formula & space group & functional & result \\
\hline
Ga$_5$AgY & P4/mmm & r²SCAN & per-atom electron population of the occupied Ga(4p) states 2.0; band center ε_4p − E$_F$ of occupied Ga states -3.59 eV \\
Bi$_2$Mg$_6$PN & Fm$\bar{3}$m & r²SCAN & per-atom electron population of the occupied Bi(6s) states 1.9; centre of gravity of the occupied Bi 6s states with respect to the top of the valence band -10.42 eV; per-atom electron population of the occupied Bi(6p) states 4.9; centre of gravity of the occupied Bi 6p states with respect to the top of the valence band -1.89 eV; per-atom electron population of the occupied P(3p) states 5.0; centre of gravity of the occupied P 3p states with respect to the top of the valence band -2.97 eV \\
C$_{24}$H$_{26}$N$_6$O$_4$ & P$\bar{1}$ & r²SCAN+rVV10 & per-atom electron population of the occupied C(2p) states 2.7; centre of gravity of the occupied C 2p states with respect to the top of the valence band -5.27 eV; per-atom electron population of the occupied H(1s) states 0.7; centre of gravity of the occupied H 1s states with respect to the top of the valence band -5.86 eV; per-atom electron population of the occupied O(2p) states 4.6; centre of gravity of the occupied O 2p states with respect to the top of the valence band -3.67 eV \\
ZnRhNi & P$\bar{3}$m1 & r²SCAN & per-atom electron population of the occupied Ni(3d) states 8.8; band center ε_3d − E$_F$ of occupied Ni states -1.95 eV; per-atom electron population of the occupied Rh(4d) states 8.6; band center ε_4d − E$_F$ of occupied Rh states -2.47 eV; per-atom electron population of the occupied Zn(3d) states 10; band center ε_3d − E$_F$ of occupied Zn states -7.02 eV \\
KSn2VBr8 & P-1 & r²SCAN+U+rVV10 & per-atom electron population of the occupied K(3p) states 6.0; centre of gravity of the occupied K 3p states with respect to the top of the valence band -12.74 eV; per-atom electron population of the occupied Sn(5s) states 1.9; centre of gravity of the occupied Sn 5s states with respect to the top of the valence band -4.82 eV; per-atom electron population of the occupied Sn(5p) states 1.5; per-atom electron population of the occupied V(3d) states 3.5 \\
Ir$_5$MoSc$_2$B$_2$ & P4/mbm & r²SCAN & per-atom electron population of the occupied B(2p) states 2.6; band center ε_2p − E$_F$ of occupied B states -5.59 eV \\
KPuSnF6 & P3 & r²SCAN+U & per-atom electron population of the occupied K(3p) states 6.0; centre of gravity of the occupied K 3p states with respect to the top of the valence band -13.44 eV; per-atom electron population of the occupied Pu(6d) states 0.9; centre of gravity of the occupied Pu 6d states with respect to the top of the valence band -6.25 eV; per-atom electron population of the occupied Pu(5f) states 5.1; centre of gravity of the occupied Pu 5f states with respect to the top of the valence band -0.95 eV \\
Sr4NiTaO8 & Cmmm & r²SCAN+U & per-atom electron population of the occupied Ni(3d) states 8.0; centre of gravity of the occupied Ni 3d states with respect to the top of the valence band -3.57 eV; per-atom electron population of the occupied Ta(5d) states 2.4; centre of gravity of the occupied Ta 5d states with respect to the top of the valence band -4.40 eV; per-atom electron population of the occupied O(2p) states 5.2; centre of gravity of the occupied O 2p states with respect to the top of the valence band -2.62 eV \\
LiPdF4 & P21/c & r²SCAN & per-atom electron population of the occupied Pd(4d) states 7.9; centre of gravity of the occupied Pd 4d states with respect to the top of the valence band -2.77 eV; per-atom electron population of the occupied F(2p) states 5.6; centre of gravity of the occupied F 2p states with respect to the top of the valence band -3.66 eV \\
Ru$_3$B & Cmcm & r²SCAN & per-atom electron population of the occupied Ru(4d) states 7.1; band center ε_4d − E$_F$ of occupied Ru states -3.40 eV; per-atom electron population of the occupied B(2p) states 2.4; band center ε_2p − E$_F$ of occupied B states -5.02 eV \\
WRhYb$_2$O$_6$ & C2/m & r²SCAN+U & per-atom electron population of the occupied W(5d) states 3.0; band center ε_5d − E$_F$ of occupied W states -6.87 eV; per-atom electron population of the occupied O(2p) states 4.9; band center ε_2p − E$_F$ of occupied O states -5.28 eV \\
VBa$_2$I$_6$ & P2$_1$/c & r²SCAN+U+rVV10 & per-atom electron population of the occupied Ba(5p) states 6.0; centre of gravity of the occupied Ba 5p states with respect to the top of the valence band -12.97 eV; per-atom electron population of the occupied V(3d) states 3.7; centre of gravity of the occupied V 3d states with respect to the top of the valence band -0.73 eV; per-atom electron population of the occupied I(5p) states 5.6; centre of gravity of the occupied I 5p states with respect to the top of the valence band -2.05 eV \\
ZnP2 & Pna21 & r²SCAN & per-atom electron population of the occupied Zn(3d) states 10; centre of gravity of the occupied Zn 3d states with respect to the top of the valence band -6.68 eV; per-atom electron population of the occupied P(3p) states 3.8; centre of gravity of the occupied P 3p states with respect to the top of the valence band -3.44 eV \\
La4AuGeN & Cmcm & r²SCAN & per-atom electron population of the occupied Ge(4s) states 1.4; band center ε_4s − E$_F$ of occupied Ge states -7.84 eV; per-atom electron population of the occupied Ge(4p) states 3.1; band center ε_4p − E$_F$ of occupied Ge states -1.60 eV; per-atom electron population of the occupied N(2p) states 3.9; band center ε_2p − E$_F$ of occupied N states -3.05 eV \\
In$_4$Au & Ccce & r²SCAN & per-atom electron population of the occupied Au(5d) states 9.5; band center ε_5d − E$_F$ of occupied Au states -5.26 eV; per-atom electron population of the occupied In(5s) states 1.3; band center ε_5s − E$_F$ of occupied In states -4.95 eV; per-atom electron population of the occupied In(5p) states 1.8; band center ε_5p − E$_F$ of occupied In states -3.37 eV \\
Mg$_2$K$_2$S$_3$ & C2/c & r²SCAN+rVV10 & per-atom electron population of the occupied K(3p) states 6.0; centre of gravity of the occupied K 3p states with respect to the top of the valence band -12.75 eV; per-atom electron population of the occupied S(3p) states 5.4; centre of gravity of the occupied S 3p states with respect to the top of the valence band -1.20 eV \\